Computed values

Formula  Space group  System  Method  Remark  Result
Na2PtI6  Fm-3m  -  GGA-PBEsol  -  enthalpy of formation -0.75 eV atom⁻¹
cubic LuYOsAg  F-43m  -  GGA-PBE  -  DOS within ~0.2 eV of E_F 0.549 states/eV per atom; mean carrier speed at the Fermi energy 5.702 10⁵ m/s
CuZn2O3  P3m1  -  MACE-MPA-0 (machine-learned potential)  -  bulk modulus 123 GPa
rhombohedral Sr3CdIrO6  R-3c  (0001) plane strained biaxially by +0.8%  MACE-MPA-0 (machine-learned potential)  -  V/N 15.0 A^3/atom
tetragonal TiTaO4  I-4m2  under uniaxial strain of -1% in the [100] direction  GGA-PBE  -  DOS within ~0.2 eV of E_F 0.646 states/eV per atom; spin polarization P close to the Fermi level 88.01 %; maximum spin magnetic moment on a single atom 0.663 μB; E(ε) − E(0) -0.281 meV per atom; σ_uniaxial (tensile > 0) -0.848 GPa
monoclinic V4Ni4GeSi3  Pm  -  MACE-MPA-0 (machine-learned potential)  -  modulus of rigidity (Hill average) 78.71 GPa; Hill-averaged Young's modulus 205.8 GPa
Zn3S2Se  I-4m2  -  HSE06+D3(BJ)  -  theoretical direct gap E_g,dir 3.058 eV
monoclinic ZrSnO4  C2  -  GGA-PBEsol  doubtful  directional harmonic mean hole mass ⟨1/m_h*⟩⁻¹ 3.355 m₀